DFT results

pristine ruthenium (0001) substrate, O atom (bonded to P, and to Ru of the surface) of intact adsorbed BuPO3H2, adsorbate coverage of 0.63 per nm²; PBEsol ΔSCF on r2SCAN+rVV10 geometries (remark: not checked against measurements); core-level O 1s binding-energy shift (relative to O bonded to P in gaseous BuPO3H2, after adding the adsorbate-free surface's work function): -0.22 eV
bixbyite Y2O3, v_O-Ca_Y associate, charge -1, on the Y site with 6 O at 2.28 Å, atom: O with 3 Y at 2.21 to 2.30 Å and 1 Ca at 2.37 Å, 2.4 Å from the defect; HSE06 ΔSCF on r2SCAN geometries (remark: such values missed their lab check); ΔEB(O 1s) relative to the perfect crystal: -0.65 eV
non-crystalline Al2O3 layer over a non-crystalline InGaZn4O7 underlayer, O atom (bonded to 3 Al at 1.82 to 1.88 Å and 1 Zn at 2.23 Å; 4.6 Å from the defect's centre; 0.2 Å into the amorphous Al2O3 from the interface) at an O vacancy (charge +2; 2.2 Å into the amorphous InGaZn4O7 from the interface) in a stack; HSE06 ΔSCF (remark: atoms' shifts narrowly missed their lab check; one small model of the interface); XPS binding-energy shift of O 1s from the same atom's defect-free value: 0.81 eV
amorphous Al2O3 on amorphous InGa3Zn2O8, O atom (bonded to 1 O at 1.45 Å, 1 Ga at 1.97 Å and 1 In at 2.23 Å; 3.3 Å from the defect's centre; 3.2 Å into the amorphous InGa3Zn2O8 from the interface) at a Ga vacancy with added H (charge 0; 1.5 Å into the amorphous InGa3Zn2O8 from the interface) in a stack; HSE06 ΔSCF (remark: atoms' shifts narrowly missed their lab check; one small model of the interface; includes a wider rearrangement of the stack; atoms move off their sites); O 1s binding energy shift relative to the average inside the defect-free amorphous InGa3Zn2O8: 1.85 eV
cuprite Cu2O, Cl_O-Cl_O associate, charge 0, atom: O with 4 Cu at 1.81 to 2.03 Å, 2.0 Å from the defect; r2SCAN ΔSCF (remark: such values missed their lab check); ΔEB(O 1s) relative to the perfect crystal: -0.61 eV; O 1s initial-state CLS vs. defect-free bulk: -0.52 eV; final-state contribution to the O 1s core-level shift relative to the perfect crystal: -0.09 eV
Si(001) with an overlayer of SiO2 (model 3), O atom (bonded to 2 Si at 1.62 to 1.64 Å with an angle of 144°; 4.1 Å from the defect's centre; 0.6 Å into the amorphous SiO2 from the interface) at a Si vacancy with added H (charge 0; spin moment 1 μB; 3.0 Å into the Si from the interface) in a stack; HSE06 ΔSCF (remark: atoms' shifts narrowly missed their lab check; one small model of the interface; the mean of any spin-split line; atoms move off their sites); XPS binding-energy shift of O 1s from the same atom's defect-free value: 0.04 eV
amorphous In-Ga-Zn oxide (In:Ga:Zn = 2:1:1), O atom (neighbours Ga at 1.80 Å (which has 4 O), Ga at 1.89 Å (5 O), In at 2.13 Å (6 O); 3.46 Å from the defect) at an O vacancy holding one H (charge +1; as H on metal; the missing O was bonded to 1 In, 2 Ga and 1 Zn; nearest metals Ga at 1.8 Å, Zn at 1.8 Å, In at 2.2 Å, Ga at 2.9 Å and In at 3.7 Å); r2SCAN ΔSCF (remark: not checked against measurements; a learned potential made the glass; without the cell's charged background, about 0.2 eV higher per unit of positive charge); O 1s core-level binding energy shift relative to the O average in the defect-free film: -0.28 eV
monoclinic ZrO2 (space group P21/c, monoclinic), Sc_Zr-Hf_Zr associate, charge -1, atom: O with 2 Zr at 2.13 to 2.24 Å, 1 Hf at 2.20 Å and 1 Sc at 2.21 Å, 2.2 Å from the defect; r2SCAN ΔSCF (remark: such values missed their lab check); O 1s BE shift referenced to the same crystallographic site in the pristine host: -0.38 eV; O 1s BE shift referenced to the mean over O sites in the pristine host: -0.15 eV; initial-state term of ΔEB(O 1s) (defective minus perfect crystal, same site): -0.41 eV; final-state term of the O 1s CLS (referenced to the equivalent site in the defect-free bulk): 0.03 eV
A-type La2O3, H_i-Y_La associate, charge +1, atom: O with 1 H at 0.98 Å, 5 La at 2.71 to 2.93 Å, 1 O at 2.87 Å and 1 Y at 3.09 Å, 1.0 Å from the defect; r2SCAN ΔSCF (remark: such values missed their lab check); O 1s BE shift referenced to the same crystallographic site in the pristine host: 2.74 eV; O 1s BE shift referenced to the mean over O sites in the pristine host: 2.48 eV; initial-state term of ΔEB(O 1s) (defective minus perfect crystal, same site): 1.76 eV; final-state term of the O 1s CLS (referenced to the equivalent site in the defect-free bulk): 0.98 eV
sandwich of non-crystalline HfO2 between tungsten (110) slabs enriched in oxygen by 6.2 atoms per nm², O atom (bonded to 3 W at 2.06 to 2.35 Å and 1 Hf at 2.06 Å; 2.6 Å from the defect's centre; 1.4 Å outside the electrode's outer plane) at interstitial O (1.3 Å outside the electrode's outer plane) in a stack; r2SCAN ΔSCF (remark: atoms' shifts narrowly missed their lab check; one small model of the interface; the stack has a lower, rebuilt form; includes a wider rearrangement of the stack; the shift's zero is unsure by a few tenths of an eV); ΔEB(O 1s) relative to the mean EB 3 to 5.5 Å from the metal in amorphous HfO2 without the defect: 0.08 eV
a-SiO2-coated a-InGaZnO4 (model structure 2), O atom (bonded to 2 Si at 1.63 to 1.64 Å with an angle of 126°; 2.7 Å from the defect's centre; 1.1 Å into the amorphous SiO2 from the interface) at an O vacancy with added N (charge -1; 1.7 Å into the amorphous SiO2 from the interface) in a stack; r2SCAN ΔSCF on HSE06 geometries (remark: atoms' shifts narrowly missed their lab check; one small model of the interface; includes this model's interface dipole); O 1s binding energy shift relative to the average inside the defect-free amorphous InGaZnO4: 0.78 eV
m-HfO2(001) on a-SiO2, O atom (bonded to 1 H at 0.97 Å and 2 Hf at 2.03 to 2.18 Å; bonded to the added H; 0.1 Å into the monoclinic HfO2 from the interface) at an O vacancy with added 2 H (charge +4; 0.5 Å into the amorphous SiO2 from the interface) in a stack; HSE06 ΔSCF (remark: atoms' shifts narrowly missed their lab check; one small model of the interface; atoms move off their sites; the passivant doesn't stay bonded at the defect); O 1s core-level shift (CLS) referenced to the mean binding energy within the m-HfO2 in the absence of the defect: 2.97 eV
amorphous mixed oxide of indium, gallium and zinc in the atomic proportions 1:4:1, O atom (neighbours Ga at 1.86 Å (which has 4 O), Ga at 1.96 Å (3 O), In at 2.14 Å (6 O); 2.28 Å from the defect) at an O vacancy (charge 0; the missing O was bonded to 3 Ga; nearest metals Ga at 1.2 Å, Ga at 1.7 Å, Ga at 3.0 Å, Zn at 3.1 Å and Ga at 3.5 Å); HSE06 ΔSCF on r2SCAN geometries (remark: not checked against measurements; a learned potential made the glass); O 1s core-level binding energy shift relative to the O average in the defect-free film: 0.18 eV
non-crystalline Al2O3 layer over a non-crystalline SiO2 underlayer, O atom (bonded to 1 H at 0.99 Å and 2 Al at 1.82 to 1.83 Å; bonded to the added H; 4.6 Å into the amorphous Al2O3 from the interface) at an O vacancy with added 2 H (charge +2; 3.0 Å into the amorphous Al2O3 from the interface) in a stack; HSE06 ΔSCF (remark: atoms' shifts narrowly missed their lab check; one small model of the interface); XPS binding-energy shift of O 1s from the same atom's defect-free value: 4.63 eV
Mo(110)-(2×1) with 0.5 ML of O in threefold hollow sites, O atom (bonded to C, and to 2 Mo of the surface; one of 2 alike) of intact adsorbed tricarbonyl(1,3-cyclohexadiene)ruthenium, adsorbate coverage of 0.89 per nm²; RPBE ΔSCF on r2SCAN+rVV10 geometries (remark: not checked against measurements; a bond of the surface opens); core-level O 1s binding-energy shift (relative to O bonded to C in gaseous Ru(chd)(CO)3, after adding the adsorbate-free surface's work function): -2.61 eV
HfO2 on Si(001) with an interfacial SiO2 layer, O atom (bonded to 3 Hf at 2.02 to 2.35 Å; 1.8 Å from the defect's centre; 4.9 Å into the amorphous HfO2 from the SiO2/HfO2 interface nearest the channel's lower face) at an O vacancy (charge +2; 4.5 Å into the amorphous HfO2 from the SiO2/HfO2 interface nearest the channel's upper face) in a stack; HSE06 ΔSCF (remark: atoms' shifts narrowly missed their lab check; one small model of the interface; includes a wider rearrangement of the stack; a final state kept from drawing electrons into an empty level; includes this model's interface dipole); shift in the oxygen 1s binding energy from its average in the interior of the amorphous SiO2 on the channel's upper face in the structure without the defect: -1.57 eV